1. rhombohedral Cd4SSeTe2 (R3m, No. 160): DFT-r2SCAN calculated band gap E_g 0.51 eV
2. Ga2AlAs3 (I-4m2), -1% biaxial strain in the (001) plane: DFT (LDA) calculated band gap E_g 0.87 eV